DFT results

With r2SCAN, we obtain for hexagonal Au9Ga2Bi (P6/mmm) a states at Fermi level with spin-orbit coupling of 0.27 per eV per atom.